First-principles data

crystal; case; method; remark; adsorption energy of the reacted state relative to the gas-phase molecule (negative if exothermic) [eV]
HBr on GaN(0001) with 75% of top Ga sites capped by OH and 25% by H2O; coverage 0.95 per nm², reacted: split into Br (unbound) and H (on O), 1 Br-H bond opened; r2SCAN+rVV10; "not checked against measurements; the slab has an unscreened polarization field; the surface is metastable, as it has a lower form; other products may be lower"; -1.08